Calculated properties

Crystal & Symmetry & System & Method & Remark & Result \\
\hline
monoclinic Sn3Pb4SeTe6 & C2/m, No. 12 & - & PET-OMat-S (machine-learned potential) & without LO-TO splitting & maximum zone-center phonon frequency (no LO-TO splitting) 114 cm⁻¹ \\
cubic MnGa4 & Im-3m, No. 229 & strained +3% in shear between [110] and [001] & rVV10 & not the ground state & net magnetic moment μ 0.13 Bohr magnetons per atom \\
orthorhombic Hf3NbCN3 & Amm2, No. 38 & under biaxial strain of -1.5% in the (001) plane & DFT (r2SCAN) & - & unit cell dimension a 3.151 Å; unit-cell parameter b 6.314 Å; unit cell dimension c 9.119 Å; D_calc 12.49 g cm⁻³; avg. NN distance rNN 2.215 Å; minimum distance from C to its nearest neighbors 2.200 Å \\
Ba2SrRuS6 & I4/m & - & DFT (r2SCAN) & - & D_calc 4.366 g cm⁻³; avg. NN distance rNN 2.556 Å; unit cell dimension a 6.529 Å; unit cell dimension c 11.70 Å; average distance from the S site to its first coordination shell 2.345 Å \\